Calculated properties

baddeleyite-type HfO2, N at the O position neighboring Ta at the Hf position, at the O site with 4 Hf neighbors (average distance 2.20 Å), spin moment 0 μB in the 0 charge state and 1 μB in the -1 charge state by DFT (r2SCAN) → mass-weighted displacement ΔQ between the charge states (0/-1) 1.42 amu^½ Å, largest displacement of an atom between the charge states (0/-1) 0.12 Å
interstitial O near the interface of amorphous ZrO2 on amorphous Al2O3, 2.7 Å into the amorphous Al2O3 from interface 1, bonded to 1 Al + 1 O at charge +2, bonded to 2 Al + 1 Zr at charge -2 by hybrid DFT (HSE06) (remark: one site in one model; a metastable level; this method missed its lab check; includes rebonding) → mass-weighted displacement ΔQ between the charge states (+2/+1) 12.9 amu^½ Å
monoclinic ZrO2 (P21/c), interstitial Zr, net spin 0 μB at charge +4 and 1 μB at charge +3 by HISS (remark: an unsure charge correction) → mass-weighted displacement ΔQ between the charge states (+4/+3) 1.50 amu^½ Å, largest displacement of an atom between the charge states (+4/+3) 0.08 Å
an N vacancy near the interface of HfO2 on GaN(0001), 6.2 Å into the GaN from interface 2, the N face, (000-1), of GaN against HfO2, at a site bonded to 4 Ga by hybrid DFT (HSE06) (remark: one site in one model; this method missed its lab check; includes rebonding) → mass-weighted displacement ΔQ between the charge states (+3/+1) 9.1 amu^½ Å